Task: estimate the HSE06 on r2SCAN geometries result for an In atom (bonded to 5 O; to 6 O without the defect; 2.42 Å from the defect) at an O vacancy (charge 0; the missing O was bonded to 3 In and 1 Zn; nearest metals In at 1.9 Å, Zn at 2.3 Å, In at 2.4 Å, In at 2.5 Å and Zn at 2.8 Å) in amorphous In-Ga-Zn oxide (In:Ga:Zn = 2:1:3) (remark: such values missed their lab check, which had only other elements; a learned potential made the glass; it may ionize in a larger cell).
Answer: quadrupole coupling C_Q of ¹¹⁵In 179 MHz

Task: estimate the r2SCAN+rVV10 result for a cluster of 4 Nb atoms on Si(111) with each top Si atom bonded to one CH3 (remark: this method missed its lab check; reactions weren't searched for, so a lower one may exist).
Answer: energy of a form that breaks surface bonds, relative to the lowest intact form -5.70 eV